Simulation summary

| formula | space group | system | theory | result |
|---|---|---|---|---|
| delafossite AgRhO2 | - | (11-20) slab, 6.2 Å slab | MACE-MPA-0 (machine-learned potential) | surface energy 1.05 J/m2 |
| Ge1 O4 Sn1 | Cmmm, #65 | (010) slab, 13.1 Å slab | DFT-PBEsol | electron affinity 6.50 eV |
| Ni1 Si2 Zr1 | Pmn2_1, #31 | (100) slab, 3.9 Å slab | DFT (LDA) | theoretical band gap 0.00 eV |
| InAl3AsBi3 | Cm | (010) surface, 8.9 Å film | DFT-PBEsol | ionization energy 4.56 eV |